Computed values

Pb2Na2S3 in C2/m, #12
functional: GGA-PBEsol
volume: 28.3 Å^3/atom

YHBrI in P-3m1
functional: rVV10
lowest zone-centre optic mode frequency (negative when imaginary): 18.56 cm^-1